First-principles data

Compound	Symmetry	System	Theory	Remark	ω_max(Γ) [cm^-1]
cubic CsYbCl3	-	[110] axis strained uniaxially by +2.4%	r²SCAN	without LO-TO splitting	238
intermetallic MoSn2	I4/mcm	-	HSE06	without LO-TO splitting	230
ZnIn3AsTe4	P1	-	HSE06	without LO-TO splitting	218
GaAl3As3Sb	Pmm2	-	PBEsol	without LO-TO splitting	370
ordered Al0.5Ga0.5N	R3m	(0001) biaxial strain, ε_∥ = +1.6%, ε_⊥ = 0	r²SCAN	without LO-TO splitting	780
radium strontium telluride (Ra3SrTe4)	Cmmm	-	PBEsol	without LO-TO splitting	110
intermetallic Au5Sn	R32	-	r²SCAN	without LO-TO splitting	133
intermetallic Fe3Zn	Pm-3m	-	HISS	without LO-TO splitting	259
hafnium tantalum oxide (Hf3TaO)	Pm-3m	[110] axis strained uniaxially by +1.5%	r²SCAN	without LO-TO splitting	496
copper tin fluoride (CuSnF6)	P-1	under uniaxial strain of -4.5% in the [010] direction, other dimensions fixed	HSE06	without LO-TO splitting	635
CdHgS2	R3m	-	Stillinger-Weber (force field)	without LO-TO splitting	375
LaPtGe3	I4mm	-	r²SCAN	without LO-TO splitting	232